{"formula": "Zr₈TaV₁₅O₅₆", "sg": "R3", "xc": "r²SCAN", "density ρ [g cm⁻³]": 3.00, "energy relative to the most stable decomposition products [meV per atom]": 12, "atomization energy per atom [eV/atom]": 6.44}
{"formula": "HfZr₂C₃", "sg": "P-3m1", "xc": "r²SCAN", "density ρ [g cm⁻³]": 8.53, "energy relative to the most stable decomposition products [meV per atom]": 3, "atomization energy per atom [eV/atom]": 7.80, "D(E_F) [per eV per atom]": 0.13}
{"formula": "eulytite (bismuth orthosilicate)", "xc": "r2SCAN+rVV10", "density ρ [g cm⁻³]": 6.87, "energy relative to the most stable decomposition products [meV per atom]": -18, "atomization energy per atom [eV/atom]": 5.32, "expt.": "density 6.6 g/cm³ (eulytite, 298 K, specific gravity)"}
{"formula": "BaPd₃Cu₂", "sg": "P6/mmm", "xc": "r²SCAN", "density ρ [g cm⁻³]": 8.90, "energy relative to the most stable decomposition products [meV per atom]": -2, "atomization energy per atom [eV/atom]": 4.07, "D(E_F) [per eV per atom]": 0.31}
{"formula": "MgAgAs-type TmAuSn", "xc": "r²SCAN", "density ρ [g cm⁻³]": 11.10, "energy relative to the most stable decomposition products [meV per atom]": -175}
{"formula": "Cu₄TiTe₄", "sg": "I-42m", "xc": "r2SCAN+rVV10", "density ρ [g cm⁻³]": 6.42, "energy relative to the most stable decomposition products [meV per atom]": 16, "atomization energy per atom [eV/atom]": 3.82}
{"formula": "Ta3SI3Br4", "sg": "P3m1", "xc": "rev-vdW-DF2", "density ρ [g cm⁻³]": 6.98, "energy relative to the most stable decomposition products [meV per atom]": 10}
{"formula": "Y₅Zn₂", "sg": "C2/c", "xc": "r²SCAN", "density ρ [g cm⁻³]": 4.87, "energy relative to the most stable decomposition products [meV per atom]": 55, "atomization energy per atom [eV/atom]": 3.55, "D(E_F) [per eV per atom]": 0.63}
{"formula": "YGe₃", "sg": "Pm-3m", "xc": "r²SCAN", "density ρ [g cm⁻³]": 6.40, "energy relative to the most stable decomposition products [meV per atom]": 184, "atomization energy per atom [eV/atom]": 4.27, "D(E_F) [per eV per atom]": 0.53}
{"formula": "antimony tritelluride (Sb₂Te₃)", "sg": "C2/m", "xc": "r2SCAN+D4", "density ρ [g cm⁻³]": 6.15, "energy relative to the most stable decomposition products [meV per atom]": 35, "expt.": "Sb2Te3 (R-3m): density 6.49 g/cm³"}
{"formula": "Nb2Se9", "sg": "P-1", "xc": "r2SCAN+rVV10", "density ρ [g cm⁻³]": 5.21, "energy relative to the most stable decomposition products [meV per atom]": -6, "atomization energy per atom [eV/atom]": 4.03}
{"formula": "Zr₄GaC₂", "sg": "Cmcm", "xc": "r2SCAN+rVV10", "density ρ [g cm⁻³]": 6.64, "energy relative to the most stable decomposition products [meV per atom]": 30, "atomization energy per atom [eV/atom]": 6.90, "D(E_F) [per eV per atom]": 0.46}
{"formula": "Cu2HgSiSe2S2", "sg": "C2", "xc": "r²SCAN", "density ρ [g cm⁻³]": 5.79, "energy relative to the most stable decomposition products [meV per atom]": 21, "atomization energy per atom [eV/atom]": 3.40}
{"formula": "Sr3MgSn3", "sg": "Pmmn", "xc": "r²SCAN", "density ρ [g cm⁻³]": 4.64, "energy relative to the most stable decomposition products [meV per atom]": 13, "atomization energy per atom [eV/atom]": 3.14, "D(E_F) [per eV per atom]": 0.31}
{"formula": "ordered Mg₀.₂₅Zn₀.₇₅O", "sg": "I-42m", "xc": "r2SCAN+rVV10", "density ρ [g cm⁻³]": 5.05, "energy relative to the most stable decomposition products [meV per atom]": 42, "atomization energy per atom [eV/atom]": 4.25}
{"formula": "Mg₂₆BeSe₂₇", "sg": "Fm-3m", "xc": "B3LYP", "density ρ [g cm⁻³]": 4.08, "energy relative to the most stable decomposition products [meV per atom]": 156}
{"formula": "Sc₂₂Ge₂₀C", "sg": "I4mm", "case": "ISPIN = 1", "xc": "r²SCAN", "density ρ [g cm⁻³]": 5.02, "atomization energy per atom [eV/atom]": 4.91, "D(E_F) [per eV per atom]": 0.546}
{"formula": "AlTa₃N₄", "sg": "Pm-3m", "xc": "r²SCAN", "density ρ [g cm⁻³]": 12.57, "energy relative to the most stable decomposition products [meV per atom]": 570, "atomization energy per atom [eV/atom]": 6.68, "D(E_F) [per eV per atom]": 0.44}
{"formula": "TlCu₂TaS₄", "sg": "Ama2", "xc": "r²SCAN", "density ρ [g cm⁻³]": 5.65, "energy relative to the most stable decomposition products [meV per atom]": 0, "atomization energy per atom [eV/atom]": 4.47}
{"formula": "Hg₃BeS₄", "sg": "I-42m", "xc": "r²SCAN", "density ρ [g cm⁻³]": 6.84, "energy relative to the most stable decomposition products [meV per atom]": 50, "atomization energy per atom [eV/atom]": 2.56}
{"formula": "ordered CdTe₀.₂S₀.₈", "sg": "P3m1", "xc": "r2SCAN+rVV10", "density ρ [g cm⁻³]": 5.07, "energy relative to the most stable decomposition products [meV per atom]": 31, "atomization energy per atom [eV/atom]": 2.85}
{"formula": "Y₁₅MoO₁₈(O₂)₇", "sg": "Cm", "xc": "r²SCAN", "density ρ [g cm⁻³]": 5.24, "energy relative to the most stable decomposition products [meV per atom]": 97, "atomization energy per atom [eV/atom]": 6.43}
{"formula": "Pt₃Sn₂Sb₄", "sg": "Pm", "xc": "GGA-PBEsol", "density ρ [g cm⁻³]": 10.39, "energy relative to the most stable decomposition products [meV per atom]": 15, "D(E_F) [per eV per atom]": 0.28}
{"formula": "La₂AgAl₃", "sg": "R-3m", "xc": "r²SCAN", "density ρ [g cm⁻³]": 5.78, "energy relative to the most stable decomposition products [meV per atom]": 6, "atomization energy per atom [eV/atom]": 4.07, "D(E_F) [per eV per atom]": 0.54}